First-principles data

1. gaseous BiNi(thd)2(hfac)3, from the crystal with space group P-1, 2 formula units per primitive cell, an ordered model of a disordered crystal: r2SCAN on an unrelaxed geometry taken from a crystal S = 0 state energy relative to S = 1 178 kJ mol⁻¹
2. gaseous V(S2CNEt2)3, from the crystal with space group P21/c, 4 formula units per primitive cell: r2SCAN on an unrelaxed geometry taken from a crystal S = 0 state energy relative to S = 1 138 kJ mol⁻¹